According to WC, Ba3SrH6Br2 (No. 8) (remark: doubtful: it includes the strain energy of another functional's geometry) has a ΔH_mix relative to Ba2H3Br (P-3m1) and Sr2H3Br (P-3m1) of 5.382 meV/atom.